Simulation summary

formula, symmetry, system, theory, remark, result
Ti(CH3)Cl(ads) → TiCl(ads) + CH3(ads) on mixed-terminated (N/Ti) TiN(100), -, -, rev-vdW-DF2, this method puts whole depositions too far uphill, "surface reaction energy ΔE, each adsorbate in its own cell 1.48 eV"
Ga2O3 (amorphous), -, "O atom (bonded to 3 Ga at 1.90 to 2.09 Å), defect-free, melt-quenched sample 4", r2SCAN meta-GGA, such values missed their lab check; a learned potential made the glass, ¹⁷O quadrupolar coupling constant C_Q 4.82 MHz; η (EFG) 0.31
rutile SnO2, P42/mnm, "Al on Sn's site, charge +1, spin 1, about C1 symmetry, nucleus: Sn with 6 O at 2.03 to 2.25 Å, 2.25 Å from the atom with the most spin, mean of 2 alike", r²SCAN on HSE06 geometries, the isotropic part lacks core polarization, a_iso(¹¹⁹Sn) 61.6 MHz; A_dip(¹¹⁹Sn) (A∥ = A_iso + 2A_dip) 2.42 MHz
the gas-phase reaction C6H5NH2 + SiF(OSiH3)3 → HF + Si(OSiH3)3(NHC6H5), -, second reactant: a molecular model of a fluoride; surface modeled: silica, ωB97X-D3(BJ), -, "entropy of activation at 298 K and 1 bar (singlet pathway, from separated reactants) -225.7 J/(mol K); zero-point energy correction to the activation enthalpy from separated reactants (singlet pathway) 8.1 kJ mol⁻¹"
the gas-phase dissociation Zn(allyl) → Zn + allyl, -, -, PBE0-D3(BJ)//ωB97X-D3(BJ), not checked against measurements, bond dissociation energy (BDE) at 0 K 0.10 eV
the aqueous equilibrium [Cr(H2O)6]³⁺ + C2H6O7P2²⁻ ⇌ [Cr(C2H6O7P2)(H2O)4]⁺ + 2 H2O, -, "ligand, in any protonation state: 1-hydroxyethane-1,1-diphosphonate", r²SCAN-D4/SMD//B3LYP-D4 with 12 explicit outer waters, the same calculation in ωB97M-V/SMD missed its lab check; the method's mean absolute error on like measurements is 1.9 log units, log10 of the complex formation constant at 25 °C 9.3
OSG (SiCOH) with one methyl group per three Si atoms (modeled as Si30C10O55H30), -, "reaction Si-O + HF → Si-F + H-O of one molecule with one Si-O bond, for one representative 1.61 Å Si–O bond, attacked Si coordinated by 4 O, leaving O by 2 Si, Si–O–Si angle 132°", PBE0-D3(BJ) on r²SCAN+rVV10 geometries, the glass is a bond-switching model, calculated supercell bandgap at the Γ point prior to insertion of the molecule 8.00 eV; calculated Γ-point band gap of the supercell in the pre-reaction complex 8.04 eV; calculated Eg(Γ) of the product cell 7.99 eV
gas-phase reaction AuMe3(PMe3) → AuMe2(PMe3) + Me, -, -, CCSD(T)//PBE0-D3(BJ), not checked against measurements, bond dissociation enthalpy (BDE) at 298 K 243.8 kJ mol⁻¹
amorphous In-Ga-Zn-O (In:Ga:Zn = 2:1:1), -, "O atom (bonded to 3 In and 1 Ga; 3.05 Å from the defect) at an O vacancy holding one H (charge +1; as H on metal; the missing O was bonded to 1 In, 1 Ga and 1 Zn; nearest metals Ga at 1.8 Å, In at 2.3 Å, Zn at 2.6 Å, Ga at 3.3 Å and Zn at 3.5 Å)", LAK on r²SCAN geometries, such values missed their lab check; a learned potential made the glass, ¹⁷O quadrupolar coupling constant C_Q 2.54 MHz
aqueous-phase deprotonation step [Pb(OH)2(H2O)2] → [Pb(OH)3]⁻ + H2O + H⁺, -, -, ωB97M-V/SMD//B3LYP-D4 with no outer waters and a literature proton hydration energy, this method missed its lab check; the method's mean absolute error on like measurements is 4.1 log units, acid dissociation constant (pKa) at 25 °C 11.2; standard reaction free energy ΔG° at 25 °C 64.0 kJ mol⁻¹
amorphous HfO2 with 6.7×10¹⁴ OH/cm², -, "reaction C2H5O* + H* → EtOH at a full inhibitor layer of ethanol (bound by EtOH + OH* → C2H5O* + H2O; 5.9 per nm²), surface cell area 1.19 nm²", r²SCAN+rVV10, one patch of a glass that a learned potential made, "qB(reacting Hf, TS) from Bader charge analysis 2.71 e; qB(reacting H, TS) from Bader charge analysis 0.62 e"
4H-SiC, P63mc, "interstitial Ta, 4H polytype, charge 0, spin 1/2, about C3v symmetry, nucleus: Si with 4 C at 1.86 to 1.88 Å, 4.98 Å from the atom with the most spin, mean of 3 alike", HSE06 hybrid DFT, the isotropic part lacks core polarization, isotropic hyperfine interaction with the ²⁹Si nucleus -9.68 MHz; anisotropic ²⁹Si hyperfine constant b (A∥ = a + 2b) -0.45 MHz